Q: What does DFT (r2SCAN) give for Al<sub>2</sub>ZnSc (space group P4/mmm)?
A: The free-carrier plasma energy without interband screening is 5.61 eV, the lowest of the three principal unscreened plasma energies is 5.51 eV, the ħω of the lowest plasmon is 15.08 eV, the opaque-surface solar absorptance α<sub>sol</sub> is 41 %, the T<sub>vis</sub> of a 10 nm film is 15 % and the width of the photon-energy range with hyperbolic dispersion is 0.00 eV.

Q: What does DFT (r2SCAN) give for InRhPt<sub>2</sub> (space group I-4m2)?
A: The plasma frequency ω<sub>p</sub> is 4.65 eV, the √⟨v_F²⟩ is 3.59 ×10⁵ m/s, the λ × ρ<sub>0</sub> is 9.99 ×10⁻¹⁶ Ω m², the lowest free-carrier plasma energy is 4.36 eV, the maximum Drude plasma frequency is 5.20 eV and the resistivity scaling figure of merit ρλ for the best axis is 9.30 ×10⁻¹⁶ Ω m².

Task: estimate the DFT (r2SCAN) result for AuAgSrBa (space group F-43m).
Answer: density of electronic states at ε<sub>F</sub> 0.74 per eV per atom

Task: estimate the r2SCAN + spin-orbit coupling result for TiMnN<sub>2</sub> (space group Pnma).
Answer: magnetic anisotropy energy density 0.16 MJ/m³ and MCA energy 0.045 meV per magnetic atom

Q: What does DFT (r2SCAN) give for vanadium sesquisulfide (V<sub>2</sub>S<sub>3</sub>) (space group P2<sub>1</sub>/m)?
A: The elastic tensor component C<sub>11</sub> is 128 GPa, the elastic tensor component C<sub>12</sub> is 42.3 GPa, the elastic tensor component C<sub>13</sub> is 42.2 GPa, the elastic tensor component C<sub>22</sub> is 163 GPa, the elastic tensor component C<sub>23</sub> is 43.2 GPa and the elastic tensor component C<sub>33</sub> is 126 GPa.

Task: estimate the DFT (r2SCAN) result for PtIrMgSc (space group P4mm).
Answer: magnitude of the Mg quadrupole coupling constant 1.70 MHz and highest-frequency Mg NQR line 0.511 MHz

Q: What does DFT (r2SCAN) give for SnVSb (space group Fddd)?
A: The absolute local spin moment on V including SOC is 1.15 μB.

Q: What does DFT (r2SCAN) give for Ti2CrNi (space group Fm-3m)?
A: The density of electronic states at ε<sub>F</sub> is 0.51 per eV per atom.